Computed values

r²SCAN gives ordered Cs0.4Li0.6H (C2/m) a mean first-shell distance at the Li site of 2.158 Å.